{"compound": "V_O–Cl complex near the a-Al2O3/a-SiO2 interface", "system": "a-Al2O3 side of interface 1, d = 0.6 Å", "method": "HISS", "remark": "one site in one model; shallow levels aren't counted; includes a wider rearrangement of the stack; its depth differs with its charge", "equilibrium charge state for EF = E_VBM of a-Al2O3 [e]": 1, "stable charge state at the CBM of amorphous Al2O3 [e]": -1}